Within LDA, orthorhombic Pbca (antipolar) ZrO2 doped with Nb at a 12.5% cation-site fraction, charge balanced by cation vacancies at a 3.12% cation-site fraction (zero external stress, random alloy modelled by one Zr27Nb4O64 SQS) (remark: not checked against measurements) is found to have a shortest edge of the pseudocubic cell of 4.957 Å, a middle edge of the pseudocubic cell of 5.018 Å and a longest edge of the pseudocubic cell of 5.192 Å.

Within LAK, L12 Zr3Al (remark: not checked against measurements) is found to have a ballistic conductance per area (across the (001) plane) of 0.523 ×10¹⁵ S/m², a ballistic conductance per area (across the (110) plane) of 0.521 ×10¹⁵ S/m², a ballistic conductance per area (across the (111) plane) of 0.505 ×10¹⁵ S/m² and a ballistic conductance per area (mean over all planes) of 0.520 ×10¹⁵ S/m².

gaseous GeFBr2 (name: dibromofluorogermyl radical) was studied in binary-encounter-Bethe (BEB) theory on Hartree-Fock orbitals with an ωB97M-V threshold (remark: not checked against measurements), where its total electron-impact ionization cross section at 70 eV equals 11.1 Å², its total electron-impact ionization cross section at 100 eV equals 10.6 Å², its total electron-impact ionization cross section at 200 eV equals 8.23 Å², its total electron-impact ionization cross section at 500 eV equals 4.77 Å² and its total electron-impact ionization cross section at 1000 eV equals 2.87 Å².

the RhF(NH2)⁺ + F + 2e⁻ channel in electron ionization of gaseous RhF2(NH2) was studied in CCSD(T)//ωB97X-D3(BJ) (remark: not checked against measurements; a ground state's spin is unsure), where its thermochemical threshold energy at 0 K equals 12.60 eV.

Within r2SCAN+rVV10, Pt4/Al(111) (remark: this method missed its lab check; reactions weren't searched for, so a lower one may exist) is found to have an energy of a form that breaks surface bonds, relative to the lowest intact form of -1.97 eV.

Within PBEsol, Sc-substituted polar orthorhombic HfO2 with Sc on 6.25% of cation sites and 1.56% of the O sites vacant to compensate it (biaxially strained (0%) (001) film, one Hf30Sc2O63 special quasi-random supercell, monodomain state, direction 1 the long axis and direction 3 the polar axis, with P measured from fluorite) (remark: not checked against measurements) is found to have an elastic constant C11 of 378 GPa, an elastic constant C22 of 386 GPa, an elastic constant C33 of 387 GPa, an elastic constant C23 of 130 GPa, an elastic constant C13 of 118 GPa and an elastic constant C12 of 149 GPa.

one adsorbed Ta atom on the bare (100) surface of TiN was studied in r2SCAN+rVV10, where its distance to the nearest N atom (at the easiest hop's saddle) equals 1.94 Å, its height above the clean surface's outermost atom (at the easiest hop's saddle) equals 1.73 Å, its Bader charge (at the easiest hop's saddle) equals 0.39 e and its magnitude of its Hirshfeld spin moment (at the easiest hop's saddle) equals 0.31 μB.

The reaction BuSH → SBu* + H* (by S-H scission; BuSH = butanethiol) on clean CoSi2(111) surface with Si-Co-Si trilayer termination (simulation cell cross-section 1.10 nm²) was studied in optB88-vdW//r2SCAN+rVV10 (remark: not checked against measurements), where its reaction energy (from the separated reactants to the adsorbed products) equals -2.02 eV.